Calculated properties

compound; symmetry; theory; density [g/cm³]; mean distance to the nearest neighbour [Å]; lattice constant a [Å]; lattice constant c [Å]
NiZr4; I4/m; r2SCAN meta-GGA; 6.917; 2.791; 7.886; 3.271